r2SCAN meta-GGA gives LaMo2As2 (lanthanum molybdenum arsenide) (Immm) a formation energy of -0.6 eV/atom.
r2SCAN meta-GGA predicts that orthorhombic AIS has a formation energy of -0.6 eV/atom.